Compound	Space group	System	Theory	Remark	Tr(κ_L)/3 at 300 K from DFT (r2SCAN) and the Boltzmann transport equation [W m⁻¹ K⁻¹]	r2SCAN BTE phonon thermal conductivity κ_ph in the direction of poorest heat conduction at 300 K [W m⁻¹ K⁻¹]	Ratio of maximum to minimum directional lattice thermal conductivity at 300 K from the Boltzmann transport equation with the r2SCAN functional
Mg2ZrCrC2N2	P63/mmc, #194	temperature: 300	Boltzmann equation in r2SCAN	without scattering by electrons or spins; metallic, and in good metals electrons carry most of the heat; the lattice part leaves out scattering by electrons, so may be too high	14.98	7.85	2.36